Calculated properties

crystal, space group, functional, energy of mixing from MgCdS2 and MgCdTe2 in the Cm structure [meV/atom]
MgCdTeS, #8, r²SCAN0, 13.80